First-principles data

Calculations on BiLa3O3 in #12 with r²SCAN yield a formation enthalpy of -3.0 eV atom⁻¹.
With HSE06, we obtain for Mg3O4V in #13 (-1.2% biaxial strain in the (100) plane) a maximum first-shell bond length around magnesium of 2.112 Å and a (100) out-of-plane strain of 0.612 %.
Calculations on Hg5S2Te4Zn in #156 with r²SCAN (remark: without LO-TO splitting) yield a highest optical phonon frequency at Γ of 262 cm^-1.
Calculations on magnesia in #216 with rigid-ion Morse (force field) yield a relative energy (rocksalt phase = 0) of 158.8 meV atom⁻¹.
With PBEsol, we obtain for MoNb in #65 a longitudinal acoustic velocity (polycrystalline average) of 5.968 km s⁻¹, a shear sound speed (polycrystalline) of 2.935 km s⁻¹ and a Debye temperature from elastic constants of 387.1 K. Experimentally, Nb0.5Mo0.5 (alloy, bcc, Im-3m) has a Debye temperature of 380 K (calorimetric).
With DSH, we obtain for AlKSe2 in #122 a calculated lowest direct bandgap of 4.580 eV.
Calculations on At3Ga2 in #141 with PBEsol (remark: doubtful) yield a formation enthalpy of -0.3 eV atom⁻¹.
Calculations on AsCuIn2Se2 in #119 (+3% biaxial strain in the (001) plane) with BEEF-vdW (remark: without LO-TO splitting) yield a highest optical phonon frequency at Γ of 201 cm^-1.
Calculations on AlTaW2 in #131 with HSE06 yield a calculated energy gap of 0.0 eV.
Calculations on Ge7Pb3Si4 in #160 with LDA yield a formation enthalpy of 0.2 eV atom⁻¹.
With HSE06, we obtain for Fe2PdPt in #123 (+1.6% biaxial strain in the (001) plane) (remark: without LO-TO splitting) a highest optical phonon frequency at Γ of 229 cm^-1.
Calculations on Al3AsInSb3 in #38 with rev-vdW-DF2 (remark: doubtful: the gap is so narrow that the bands may be inverted) yield an effective mass of electrons of 0.04 mₑ.
With r²SCAN, we obtain for CsLiGeF6 in P312 (+3% biaxial strain in the (0001) plane) a strain-induced change in total energy of 4.602 meV atom⁻¹ and a ⟨σ∥⟩ (tension positive) of 1.393 GPa.
With r2SCAN+SOC, we obtain for HfTa2 in #191 a volume of 20 Å3/atom.
With PBEsol, we obtain for CsK3S2 in P-4m2 a Debye temperature from elastic constants of 175.7 K.
With PBEsol, we obtain for Fe2GaV in #225 a formation enthalpy of -0.4 eV atom⁻¹.
With r²SCAN, we obtain for YCuTe2O8 in P-1 (on the lattice of YCuW2O8) a N(E) within ~0.4 eV of EF of 0.200 states/eV per atom.
Calculations on Ru2Ta2W in #107 with PET-OMat-S (machine-learned potential) yield a volume of 16 Å3/atom.
Calculations on CTaZr in #160 with HSE06 yield a lowest zone-center optical phonon frequency (negative if imaginary) of 158.8 cm^-1.
Calculations on Ta3Mo in Fm-3m with r²SCAN yield a volume of 17 Å3/atom.
With PBEsol, we obtain for La2InSi in Amm2 a bulk modulus of 59 GPa.
With r2SCAN+D3(BJ), we obtain for LaOI in P4/nmm an a-axis lattice constant of 4.149 Å, a ρ of 5.932 g/cm^3 and an average nearest-neighbor distance of 2.753 Å. In experiments on it, a = 4.14, c = 9.13 Å (PbFCl type).
With r²SCAN, we obtain for AsB2Sb in #160 (+3% uniaxial strain along [1-100]) a lowest zone-center optical phonon frequency (negative if imaginary) of 115.0 cm^-1, an average κL at 300 K of 238.1 W/(m K), a phonon thermal conductivity perpendicular to the c-axis at 300 K of 270.4 W/(m K), a κL along the c axis at 300 K of 173.4 W/(m K) and an isotopically pure lattice thermal conductivity κ_pure at 300 K, averaged over x, y and z of 301.4 W/(m K).
Calculations on CuGaCl4 in I-4 with PBEsol yield a calculated lowest direct bandgap of 2.086 eV.
Calculations on AlIn2N3 in #44 with HSE06 yield a calculated energy gap of 1.6 eV.
Calculations on In2O5Sr2 in #121 with r²SCAN yield a formation enthalpy of -2.3 eV atom⁻¹.
With PBEsol, we obtain for Cr3Si-type PtTa3 a N(E) within ~0.4 eV of EF of 0.996 states/eV per atom, a Hill shear modulus of 104.3 GPa, a VRH-averaged elastic modulus E of 273.7 GPa, a second-order elastic constant C11 of 464.3 GPa, a second-order elastic constant C12 of 131.9 GPa and a second-order elastic constant C44 of 75.64 GPa.
With PBEsol, we obtain for NaRbTe in #129 (remark: doubtful) a mh* (harmonic average over directions) of 0.957 mₑ.
With HSE12s, we obtain for cubic perovskite BaMoO3 a calculated energy gap of 0.0 eV.
With PET-MAD-S 1.6 (machine-learned potential), we obtain for GaAl4BP6 in Cm (remark: without LO-TO splitting) a highest optical phonon frequency at Γ of 643 cm^-1.
Calculations on MoRu2W in #123 with PBEsol yield a Debye temperature from elastic constants of 421.0 K.
With PBEsol, we obtain for AgRbTe in #194 a volume of 33 Å3/atom.